{"formula": "Rh_Mo in free-standing monolayer 2H-MoSe2", "xc": "DFT-HSE06", "remark": "the defect holds the carrier little better than the perfect sheet does; such values missed their lab check", "transition level above valence band (-1/-2) [eV]": 2.38, "transition level below conduction band (-1/-2) [eV]": -0.40, "transition level relative to the vacuum level (-1/-2) [eV]": -3.35}
{"formula": "C-type Y2O3", "case": "Ta_{i}", "xc": "DFT-HSE06", "remark": "a lower state may be missing; spin-orbit coupling matters here, and is left out; less sure for a partly filled d or f shell; a charge may not be stable; the host's gap may be too narrow; this method missed its lab check", "transition level above valence band (+4/+3) [eV]": 2.97, "transition level below conduction band (+4/+3) [eV]": 2.68}
{"formula": "o-HfO2", "sg": "Pca21, orthorhombic", "case": "(Ti_{Hf} + Va_{O}) complex, most stable configuration of each charge state", "xc": "DFT-HSE06", "remark": "its two charges lie on unlike sites or axes; not checked against measurements", "transition level above valence band (+1/-1) [eV]": 4.23, "pressure coefficient of the transition level's height above the valence band (+1/-1) [meV/GPa]": 1, "pressure coefficient of the transition level's depth below the conduction band (+1/-1) [meV/GPa]": 8}
{"formula": "Cu2O", "sg": "Pn-3m, cubic", "case": "Ti_{Cu}", "xc": "r2SCAN with HSE06 band edges + a hydrogenic model with r2SCAN's band mass", "remark": "spin-orbit coupling matters here, and is left out; less sure for a partly filled d or f shell; this method missed its lab check", "transition level above valence band (+1/0) [eV]": 1.88, "transition level below conduction band (+1/0) [eV]": 0.15}
{"formula": "zinc-blende SiC", "case": "Ba_{C}", "xc": "DFT-HSE06", "transition level above valence band (+4/+3) [eV]": 0.82, "transition level below conduction band (+4/+3) [eV]": 1.41, "transition level above valence band (+3/+2) [eV]": 1.09, "transition level below conduction band (+3/+2) [eV]": 1.14}
{"formula": "macedonite (PbTiO3)", "case": "H_{i}", "xc": "DD-RSH-CAM", "remark": "a lower state may be missing; this method missed its lab check", "transition level above valence band (+1/0) [eV]": 2.80, "transition level below conduction band (+1/0) [eV]": 1.08, "transition level above valence band (0/-1) [eV]": 3.62, "transition level below conduction band (0/-1) [eV]": 0.26}
{"formula": "wurtzite GaN", "sg": "P63mc, hexagonal", "case": "Va_{Ga}, net spin moment: 0 μB for charge +1, 1 μB for charge 0, metastable defect configuration for charge 0", "xc": "DFT-r2SCAN", "remark": "the spin is unsure; may be a broken-symmetry spin state; this method missed its lab check", "transition level above valence band (+1/0) [eV]": 0.20, "transition level below conduction band (+1/0) [eV]": 2.17}
{"formula": "vacancy of B in free-standing monolayer h-BN", "xc": "dielectric-dependent range-separated hybrid r2SCAN", "remark": "such values missed their lab check", "transition level above valence band (0/-1) [eV]": 3.62, "transition level relative to the vacuum level (0/-1) [eV]": -4.22, "transition level above valence band (-1/-2) [eV]": 7.45, "transition level relative to the vacuum level (-1/-2) [eV]": -0.40}
{"formula": "zinc-blende ZnSe", "case": "As_{Se}", "xc": "DFT-HSE06", "remark": "the host's gap may be too narrow; not checked against measurements", "transition level above valence band (0/-1) [eV]": 0.61, "transition level below conduction band (0/-1) [eV]": 1.82, "lab value": "ZnSe (F-43m): defect level above the valence band 0.11 eV (for As, acceptor), defect level above the valence band 0.105 eV (for As, acceptor, Se site, approximate)"}
{"formula": "cubic Sc2O3", "sg": "Ia-3, cubic", "case": "N_{O}, most stable configuration of each charge state", "xc": "DFT-HSE06", "remark": "not checked against measurements", "transition level above valence band (0/-1) [eV]": 2.19, "pressure coefficient of the transition level's height above the valence band (0/-1) [meV/GPa]": 5, "pressure coefficient of the transition level's depth below the conduction band (0/-1) [meV/GPa]": 3}
{"formula": "Si-I", "case": "(Fe_{i} + H_{i}) complex, net spin moment: 2 μB for charge +1, 3 μB for charge 0, metastable defect configuration for charge +1", "xc": "DD-r2SCAN", "transition level above valence band (+1/0) [eV]": 0.20, "transition level below conduction band (+1/0) [eV]": 0.95}
{"formula": "Pb2ZrTiO6", "sg": "R3m, rhombohedral", "case": "Mo_{Zr}", "xc": "r2SCAN with HSE06 band edges", "remark": "less sure for a partly filled d or f shell; a charge may not be stable; the host's gap is unsure", "transition level above valence band (+2/+1) [eV]": 2.43, "transition level below conduction band (+2/+1) [eV]": 1.45, "transition level above valence band (+1/0) [eV]": 2.62, "transition level below conduction band (+1/0) [eV]": 1.25, "transition level above valence band (0/-1) [eV]": 2.65, "transition level below conduction band (0/-1) [eV]": 1.23}
{"formula": "sinoite (Si2N2O)", "case": "Va_{N}, most stable configuration of each charge state", "xc": "DFT-HSE06", "remark": "the same atoms are lower as another defect; not checked against measurements", "transition level above valence band (+1/0) [eV]": 2.99, "pressure coefficient of the transition level's height above the valence band (+1/0) [meV/GPa]": 25, "pressure coefficient of the transition level's depth below the conduction band (+1/0) [meV/GPa]": 33}
{"formula": "cristobalite-like GeSe2", "sg": "I-42d, tetragonal", "case": "Al_{Ge}", "xc": "DD-RSH-CAM", "remark": "a lower state may be missing; this method missed its lab check", "transition level above valence band (+1/-1) [eV]": 0.48, "transition level below conduction band (+1/-1) [eV]": 2.39}
{"formula": "O interstitial in 1:1:2 (In:Ga:Zn) amorphous In-Ga-Zn oxide", "case": "at a site where it rests at charge 0 as a peroxide ion, with O bonded to Ga at 1.90 Å, In at 2.47 Å, and O bonded to Ga at 1.89 Å, Zn at 2.03 Å", "xc": "DFT-r2SCAN", "remark": "a learned potential made the glass; not checked against measurements, and a related check on crystals missed; one site in one model; includes a lasting rearrangement of the glass", "transition level above valence band (0/-2) [eV]": 0.83}
{"formula": "In_Sn in free-standing monolayer SnO", "xc": "dielectric-dependent range-separated hybrid r2SCAN", "remark": "the defect holds the carrier little better than the perfect sheet does; an unsure charge correction; such values missed their lab check", "transition level above valence band (-1/-2) [eV]": 5.19, "transition level below conduction band (-1/-2) [eV]": 0.43, "transition level relative to the vacuum level (-1/-2) [eV]": -1.87}
{"formula": "ferroelectric orthorhombic ZrO2", "case": "Re_{Zr}", "xc": "r2SCAN with HSE06 band edges", "remark": "spin-orbit coupling matters here, and is left out; less sure for a partly filled d or f shell; the host's gap may be too narrow", "transition level above valence band (+3/+2) [eV]": 1.71, "transition level below conduction band (+3/+2) [eV]": 3.79, "transition level above valence band (+2/+1) [eV]": 1.99, "transition level below conduction band (+2/+1) [eV]": 3.51, "transition level above valence band (+1/0) [eV]": 3.11, "transition level below conduction band (+1/0) [eV]": 2.39}
{"formula": "tetragonal BaTiO3", "case": "Ge_{Ti}", "xc": "r2SCAN with HSE06 band edges + a polaron self-interaction correction", "remark": "the perfect host is probably unstable at 0 K; the host's gap is unsure", "transition level above valence band (+1/0) [eV]": 0.48, "transition level below conduction band (+1/0) [eV]": 2.83}
{"formula": "2H-MoS2", "sg": "P63/mmc", "case": "Ir on Mo's site", "xc": "DFT-HSE06", "remark": "spin-orbit coupling matters here, and is left out; less sure for a partly filled d or f shell", "transition level above valence band (+1/0) [eV]": 0.47, "transition level below conduction band (+1/0) [eV]": 0.98, "transition level above valence band (0/-1) [eV]": 0.83, "transition level below conduction band (0/-1) [eV]": 0.62}
{"formula": "Nb_Se in free-standing monolayer 2H-WSe2", "xc": "DFT-HSE06", "remark": "a charge is only barely stable; such values missed their lab check", "transition level above valence band (0/-1) [eV]": 2.06, "transition level below conduction band (0/-1) [eV]": 0.02, "transition level relative to the vacuum level (0/-1) [eV]": -3.42}
{"formula": "cubic GaAs", "case": "Li_{Ga}", "xc": "r2SCAN with HSE06 band edges + a hydrogenic model with r2SCAN's band mass", "remark": "spin-orbit coupling matters here, and is left out", "transition level above valence band (0/-1) [eV]": 0.03, "transition level below conduction band (0/-1) [eV]": 1.33, "transition level above valence band (-1/-2) [eV]": 0.12, "transition level below conduction band (-1/-2) [eV]": 1.24, "lab value": "GaAs (F-43m): defect level above the valence band 50 meV (for Li, acceptor, one of two levels), defect level above the valence band 0.05 eV (for Li, acceptor, second of two levels); GaAs (zincblende, F-43m): defect level above the valence band 0.05 eV (for Li, acceptor)"}
{"formula": "ordered Hf0.5Zr0.5O2", "sg": "P21, monoclinic", "case": "F_{i}, alloy with ordered site occupancies", "xc": "r2SCAN with HSE06 band edges", "remark": "a lower state may be missing; the guest may have taken a host atom's site; a charge may not be stable; the carriers may be the host's own; the host's gap may be too narrow; the carriers probably lie mostly on the host's atoms", "transition level above valence band (+3/+2) [eV]": 0.09, "transition level below conduction band (+3/+2) [eV]": 5.62}
{"formula": "β-Si3N4", "sg": "P63/m", "case": "interstitial Ag", "xc": "DFT-HSE06", "remark": "a lower state may be missing; less sure for a partly filled d or f shell; the host's gap may be too narrow; this method missed its lab check", "transition level above valence band (-1/-3) [eV]": 5.19, "transition level below conduction band (-1/-3) [eV]": 0.58}
{"formula": "alpha-Ga2O3", "sg": "R-3c", "case": "interstitial Zn", "xc": "DD-RSH-CAM + a hydrogenic model with r2SCAN's band mass", "remark": "a lower state may be missing; the host's gap may be too wide; this method missed its lab check", "transition level above valence band (+2/+1) [eV]": 5.83, "transition level below conduction band (+2/+1) [eV]": 0.07, "transition level above valence band (+1/0) [eV]": 5.89, "transition level below conduction band (+1/0) [eV]": 0.02}